Computed values

hybrid DFT (HSE06) gives Na₂Pt in P6₃/mmc, No. 194 (+1.5% biaxial strain parallel to (101̄0)) (remark: doubtful: the step to a band edge, which was taken from another method's bands, may not hold here) a calculated band gap Eg of 0.00 eV.

DFT-PBEsol predicts that Ag2CuAl in P3m1 (at 2.5 GPa) has a DOS within ~0.2 eV of EF of 0.206 states/eV per atom and a mean carrier speed at the Fermi energy of 9.908 10⁵ m/s.